At the DFT-r2SCAN level, Ir2SrGe2 [I4/mmm] shows a modulus of rigidity of 73 GPa and an elastic modulus of 177 GPa. At the DFT-r2SCAN level, the (321) surface of Dy3Sb5O12 [I-43m] (remark: may be polar) shows a surface energy of 0.93 J m-2.